GdZrSb (I4/mmm, tetragonal) | PBEsol | density of states within about 0.2 eV of the Fermi level 0.992 states/eV per atom | spin polarisation near the Fermi level -26.50 % | largest spin moment on one atom 6.920 μB
Rb2NbCl6 (Fm-3m, cubic), using the Rb2NbBr6 cell parameters | r2SCAN | density of states within about 0.2 eV of the Fermi level 1.433 states/eV per atom | shear modulus (Hill average) 3.02 GPa | Young's modulus (Hill average) 7.13 GPa | elastic constant C11 7.51 GPa | elastic constant C12 1.80 GPa | elastic constant C44 3.14 GPa
V7Mo2 (C2/m, monoclinic), under an applied pressure of 2 GPa | PBEsol | density of states within about 0.2 eV of the Fermi level 1.317 states/eV per atom
K3RbPbP2 (R3m, rhombohedral) | AM05 | density of states within about 0.2 eV of the Fermi level 1.044 states/eV per atom
Sc4ZnCuGa2 (P4/mmm) | PBEsol | density of states within about 0.2 eV of the Fermi level 0.783 states/eV per atom
NbCo2Ge (Fm-3m, cubic) | rMGGAC | density of states within about 0.2 eV of the Fermi level 0.342 states/eV per atom | mean Fermi velocity 4.139 10⁵ m/s | spin polarisation near the Fermi level 88.63 % | largest spin moment on one atom 1.465 μB
Sr2Rh4NiSb3 (P-4m2, tetragonal) | r2SCAN | density of states within about 0.2 eV of the Fermi level 0.652 states/eV per atom | spin polarisation near the Fermi level -9.21 % | largest spin moment on one atom 0.785 μB
IrRhPb4 (P4/mmm, tetragonal) | BLYP | density of states within about 0.2 eV of the Fermi level 0.554 states/eV per atom